Calculated properties

r2SCAN+U run on Co3Ir2O7 (Pmn2_1, no. 31) finished: cell volume per atom = 10 Å³/atom
r2SCAN+rVV10 run on CuNi4Se5 (P2_1/m, no. 11) finished: mass density = 6.94 g/cm3, E_coh = 4.04 eV/atom, electronic density of states at the Fermi level N(E_F) = 0.287 per eV per atom
GGA-PBEsol run on L10 MnRh (P4/mmm) finished: mass density = 10.32 g/cm3, energy relative to the most stable decomposition products = -93 meV per atom, electronic density of states at the Fermi level N(E_F) = 0.56 per eV per atom
r2SCAN+rVV10 run on TlTeF5 (Pnma, no. 62) finished: magnetic moment = 0.0 μB per atom
r2SCAN+rVV10 run on AgGa4P3Se2 (P2, no. 3) finished: cell volume per atom = 22 Å³/atom
r²SCAN run on Ga4Si (P3m1, no. 156) finished: cell volume per atom = 22 Å³/atom
optB86b-vdW run on AuSe2 (P2/c, no. 13) finished: cell volume per atom = 22 Å³/atom
r2SCAN+rVV10 run on XeBr2 (P4/m, no. 83) finished: cell volume per atom = 44 Å³/atom
r2SCAN+rVV10 run on AgHf2Se4 (C2/c, no. 15) finished: mass density = 7.69 g/cm3, energy relative to the most stable decomposition products = 38 meV per atom, E_coh = 5.19 eV/atom, electronic density of states at the Fermi level N(E_F) = 0.11 per eV per atom
r2SCAN+rVV10 run on ZrZnBi2 (Cmc2_1, no. 36) finished: formation energy = -0.3 eV/atom
r²SCAN run on (110)-oriented Mn3Pd surface (Pm-3n, no. 223) finished: electron work function = 3.8 eV
r2SCAN+rVV10 run on Al2NbVTe6 (C2/m, no. 12) (remark: the magnetic order is undecided) finished: largest site-resolved magnetic moment = 2.14 μ_B, magnetic polarization J = 0.08 T, magnitude of the spin polarization at the Fermi level = 27 %, energy by which FM order is favored over the best competing order = 3 meV per magnetic atom
r²SCAN run on ScGaO2 (Cmcm) finished: mass density = 4.55 g/cm3, energy relative to the most stable decomposition products = 260 meV per atom, E_coh = 5.73 eV/atom, electronic density of states at the Fermi level N(E_F) = 0.10 per eV per atom
r2SCAN+U run on Fr4MnCl6 (R-3c) finished: mass density = 4.62 g/cm3, energy relative to the most stable decomposition products = 11 meV per atom
r2SCAN+rVV10 run on NaCl-type AgI finished: formation energy = -0.3 eV/atom; vs expt.: AgI (phase not stated): formation enthalpy = -61.84 kJ/mol, or -0.3205 eV/atom (298 K)
r²SCAN run on Co6Ir (C2/c, no. 15) finished: largest site-resolved magnetic moment = 1.97 μ_B, magnetic polarization J = 1.70 T, magnitude of the spin polarization at the Fermi level = 66 %, energy by which FM order is favored over the best competing order = 113 meV per magnetic atom
r²SCAN run on PdB (Fm-3m, no. 225) finished: magnetic moment = 0.0 μB per atom
PBEsol+U+V (U and V by linear response) run on La2Tc3O9 (P-3c1, no. 165), element: Tc finished: largest atomic magnetic moment from PBEsol+U+V = 1.64 μ_B
r²SCAN run on MgHgO2 (R-3m, no. 166) finished: bulk modulus B_0 = 107 GPa
r²SCAN run on Sr7Sc6TiO18 (R-3), (11-20) surface finished: surface energy per unit area = 1.2 J/m2
r2SCAN+rVV10 run on Cr2SnBi4 (P2_1/m, no. 11) finished: formation energy = 0.1 eV/atom
r²SCAN run on Sr2Ge2Si (Pmmn, no. 59) finished: formation energy = -0.6 eV/atom
r2SCAN+rVV10 run on LaRuSiO5 (Pbam) finished: calculated energy band gap = 0.4 eV
the RPA on the spins' coupling (on r2SCAN+U's orbitals) run on NiH6C4O6 (P2_1/c, no. 14) finished: RPA energy difference ΔE = E(AFM) − E(FM) = -8 meV per magnetic atom